r2SCAN gives orthorhombic SrLaSi₂ [Pmc2₁] a computed band gap of 0.00 eV.

DD-RSH-CAM+SOC gives monoclinic Ba₃SrZn₄O₈ [Pm] a computed band gap of 5.28 eV.

GW (G₀W₀@r²SCAN) predicts that KNbO3 [Amm2] (+1.12% shear strain between [001] and [100]) has a computed band gap of 3.58 eV.

HSE06 predicts that FeCu4S4 [I-42m] has a computed band gap of 0.00 eV.